DFT results

r²SCAN+rVV10 gives a shorted capacitor of polar (Pca21) HfO2 (001) between Mo(110) electrodes (8 cation planes thick, bcc Mo strained to fit the film, abrupt single-domain model, polarization counted from cubic fluorite, with 1/2 O added and 1/2 H added for each outermost cation at its top interface, polarized toward the top interface, at the interface that the polarization points toward) (remark: not checked against measurements) an interfacial Hf–Mo contact density (Hf in the film, Mo in the electrode) of 26.7 per nm², a minimum d(Hf–Mo) across the interface (film Hf, electrode Mo) of 2.95 Å and an average Hf(film)–Mo(electrode) bond length of 3.33 Å.
r²SCAN+rVV10 gives the W/o-Hf0.5Zr0.5O2/W stack in short circuit ((001)-oriented Pca2_1 film, (110)-oriented metal) (8 cation planes thick, ordered alloy, bcc W strained to fit the film, abrupt single-domain model, polarization counted from cubic fluorite, with Mo in place of the metal of the electrode's first plane at its top interface, polarized toward the top interface, at the interface that the polarization points toward) (remark: not checked against measurements; the film reconstructed here) an interfacial Hf–Mo contact density (Hf in the film, Mo in the electrode) of 13.9 per nm², a minimum d(Hf–Mo) across the interface (film Hf, electrode Mo) of 2.84 Å and an average Hf(film)–Mo(electrode) bond length of 3.28 Å.